Computed values

When NbZr2Ta5Si4 (Cmm2) is calculated with LDA, the density of states within about 0.4 eV of the Fermi energy is 0.614 states/eV per atom. We ran PBEsol on Ag6AsPO8 (P23) and found that its density of states within about 0.4 eV of the Fermi energy is 0.079 states/eV per atom.